First-principles data

When In5Ga3Bi8 (space group C2/m, #12) is calculated with DFT-r2SCAN, the density is 8.808 g/cm³, the mean distance to the nearest neighbour is 3.013 Å, the lattice constant a is 15.40 Å, the lattice constant b is 8.595 Å, the lattice constant c is 7.396 Å and the β of the conventional cell is 109.0 °.

When Li3PO4 (space group I-42m, #121) is calculated with DFT-PBEsol, the density is 2.497 g/cm³, the mean distance to the nearest neighbour is 1.706 Å, the lattice constant a is 4.328 Å, the lattice constant c is 8.222 Å and the mean distance from the P site to its 4 nearest neighbours is 1.555 Å. Experiment gives Li3PO4 (orthorhombic) a density of 2.46 g/cm³ (298 K).

We ran r2SCAN+rVV10 on Pb2Se3 (space group R-3c) and found that its density is 7.106 g/cm³, its mean distance to the nearest neighbour is 2.868 Å, its lattice constant a is 7.306 Å, its lattice constant c is 19.76 Å and its mean distance from the Se site to its 3 nearest neighbours is 2.904 Å.

We ran DFT-PBEsol on Hf2FeMg (space group P4/mmm, #123) and found that its density is 9.785 g/cm³, its mean distance to the nearest neighbour is 2.728 Å, its lattice constant a is 2.976 Å, its lattice constant c is 8.373 Å and its mean distance from the Mg site to its 12 nearest neighbours is 3.214 Å.

We ran DFT-r2SCAN on BaSrAu2S2Cl2 (space group P4mm, #99) and found that its density is 6.375 g/cm³, its mean distance to the nearest neighbour is 2.758 Å, its lattice constant a is 4.621 Å, its lattice constant c is 9.197 Å and its mean distance from the Cl site to its 8 nearest neighbours is 3.130 Å.

We ran DFT-PBEsol on PtSi (space group Pmmn) and found that its density is 12.75 g/cm³, its mean distance to the nearest neighbour is 2.421 Å, its lattice constant a is 3.179 Å, its lattice constant b is 4.441 Å, its lattice constant c is 4.119 Å and its mean distance from the Pt site to its 7 nearest neighbours is 2.612 Å. Experiment gives PtSi (orthorhombic, Pnma) a density of 12.4 g/cm³ (298 K).

When Hf3NbSe8 (space group P-6m2, #187) is calculated with r2SCAN+D3(BJ), the density is 7.257 g/cm³, the mean distance to the nearest neighbour is 2.659 Å, the lattice constant a is 3.603 Å, the lattice constant c is 25.65 Å and the mean distance from the Hf site to its 6 nearest neighbours is 2.668 Å.

When GaAlNBi (space group Pmn21, #31) is calculated with r2SCAN+D3(BJ), the density is 6.723 g/cm³, the mean distance to the nearest neighbour is 2.126 Å, the lattice constant a is 3.191 Å, the lattice constant b is 9.428 Å, the lattice constant c is 5.249 Å and the mean distance from the Bi site to its 3 nearest neighbours is 2.829 Å.

We ran DFT-r2SCAN on CsScZnF6 (space group P312, #149) and found that its density is 3.523 g/cm³, its mean distance to the nearest neighbour is 2.140 Å, its lattice constant a is 5.501 Å, its lattice constant c is 6.423 Å and its mean distance from the Zn site to its 6 nearest neighbours is 2.044 Å.

When NpB2Si (space group R-3m, #166) is calculated with DFT-PBEsol, the density is 8.172 g/cm³, the mean distance to the nearest neighbour is 2.011 Å, the lattice constant a is 7.313 Å, the lattice constant c is 11.32 Å and the mean distance from the Si site to its 2 nearest neighbours is 1.946 Å.

When TiReSe2Te2 (space group C2/m, #12) is calculated with r2SCAN+D3(BJ), the density is 7.697 g/cm³, the mean distance to the nearest neighbour is 2.570 Å, the lattice constant a is 27.34 Å, the lattice constant b is 3.447 Å, the lattice constant c is 6.061 Å and the β of the conventional cell is 102.1 °.

We ran DFT-r2SCAN on Rb2PbCl4 (space group C2/m) and found that its density is 3.804 g/cm³, its mean distance to the nearest neighbour is 3.015 Å, its lattice constant a is 13.09 Å, its lattice constant b is 4.360 Å, its lattice constant c is 8.848 Å and its β of the conventional cell is 116.0 °.

We ran DFT-PBEsol on LaPtAuZn2 (space group P4/nmm, #129) and found that its density is 11.35 g/cm³, its mean distance to the nearest neighbour is 2.667 Å, its lattice constant a is 4.166 Å, its lattice constant c is 11.15 Å and its mean distance from the Zn site to its first shell of neighbours is 2.579 Å.

When CeBiO2Te (space group P21/m, #11) is calculated with DFT-PBEsol, the density is 7.700 g/cm³, the mean distance to the nearest neighbour is 2.454 Å, the lattice constant a is 7.076 Å, the lattice constant b is 4.072 Å, the lattice constant c is 7.975 Å and the β of the conventional cell is 107.3 °.

We ran DFT-PBEsol on CrPt9Ag2 (space group P4/mmm) (spins alternating (110) planes) and found that its density is 18.68 g/cm³ and its mean distance to the nearest neighbour is 2.733 Å.

We ran DFT-r2SCAN on CaCu3InS4 (space group Ama2, #40) and found that its density is 4.469 g/cm³, its mean distance to the nearest neighbour is 2.384 Å, its lattice constant a is 10.29 Å, its lattice constant b is 10.39 Å, its lattice constant c is 6.585 Å and its mean distance from the Ca site to its 16 nearest neighbours is 3.366 Å.

We ran DFT-PBEsol on cubic Laves phase HoAl2 (+2.4% [001] uniaxial strain) (remark: not the ground state) and found that its density is 6.111 g/cm³, its mean distance to the nearest neighbour is 2.895 Å, its shortest distance from Al to its first shell of neighbours is 2.735 Å, its longest distance from Al to its first shell of neighbours is 2.773 Å and its mean transverse strain is -0.385 %. Experimentally, unstrained HoAl2 (Fd-3m) has a density of 6.095 g/cm³ (X-ray density).

When Hf6RhIn2 (space group P-62m, #189) is calculated with DFT-r2SCAN, the density is 12.26 g/cm³, the mean distance to the nearest neighbour is 2.848 Å, the lattice constant a is 8.063 Å, the lattice constant c is 3.376 Å and the mean distance from the In site to its 9 nearest neighbours is 3.027 Å.

We ran DFT-r2SCAN on LuCuMgAs2 (space group P3m1, #156) and found that its density is 6.883 g/cm³, its mean distance to the nearest neighbour is 2.584 Å, its lattice constant a is 4.113 Å, its lattice constant c is 6.794 Å and its mean distance from the Mg site to its 4 nearest neighbours is 2.571 Å.

When Ir2Pt7 (space group P-31m, #162) is calculated with DFT-PBEsol, the density is 21.80 g/cm³, the mean distance to the nearest neighbour is 2.738 Å, the lattice constant a is 4.779 Å, the lattice constant c is 6.738 Å and the mean distance from the Ir site to its 12 nearest neighbours is 2.748 Å.

When Ca4As2HBr (space group R-3m, #166) is calculated with DFT-r2SCAN, the density is 3.172 g/cm³, the mean distance to the nearest neighbour is 2.914 Å, the lattice constant a is 4.303 Å, the lattice constant c is 38.30 Å and the mean distance from the As site to its 6 nearest neighbours is 2.883 Å.

We ran DFT-r2SCAN on SrHgAs (space group P-6m2, #187) and found that its density is 7.300 g/cm³, its mean distance to the nearest neighbour is 2.951 Å, its lattice constant a is 4.658 Å, its lattice constant c is 4.395 Å and its mean distance from the Hg site to its 3 nearest neighbours is 2.689 Å.

When MnRuNi2Al4 (space group P4/mmm, #123) is calculated with DFT-PBEsol, the density is 6.409 g/cm³, the mean distance to the nearest neighbour is 2.507 Å, the lattice constant a is 4.104 Å, the lattice constant c is 5.866 Å and the mean distance from the Ru site to its 8 nearest neighbours is 2.554 Å.

We ran DFT-PBEsol on CrFe2Pt (space group I-4m2, #119) (remark: doubtful) and found that its density is 12.19 g/cm³, its mean distance to the nearest neighbour is 2.576 Å, its lattice constant a is 3.644 Å, its lattice constant c is 7.362 Å and its mean distance from the Cr site to its 12 nearest neighbours is 2.585 Å.